Formula; Space group; System; Functional; Result; measured
In₃Se₂S₂; C2/m; -; r²SCAN; "ρ 5.60 g/cm^3; formation energy ΔEcp relative to the most competing phases 54 meV/atom; density of states at the Fermi energy 0.17 per eV per atom"; -
wolframite TaInO₄; P2/c; -; r²SCAN; net magnetization 0.0 μB per atom; -
Al₄Co₂Mn; I4/mmm; -; r²SCAN; "ρ 5.27 g/cm^3; formation energy ΔEcp relative to the most competing phases 27 meV/atom; crystal binding energy relative to isolated atoms 4.27 eV/atom; density of states at the Fermi energy 0.28 per eV per atom"; -
forsterite (Mg₂SiO₄); Pnma; temperature: 300; Boltzmann equation in r2SCAN; "r2SCAN BTE lattice thermal conductivity at 300 K, averaged over x, y and z 10.86 W m⁻¹ K⁻¹; lowest principal lattice thermal conductivity at 300 K from the phonon Boltzmann equation with r2SCAN force constants 6.54 W m⁻¹ K⁻¹; lattice thermal conductivity anisotropy ratio κ_max/κ_min at 300 K (BTE, r2SCAN) 2.14; ⟨Γ/ω⟩ (phonon BTE, r2SCAN, 300 K) 1.18 %; coherence fraction κC/(κP + κC) at 300 K from r2SCAN BTE calculations 4.78 %"; thermal conductivity = 3.3 W/(m K) (forsterite, ceramic)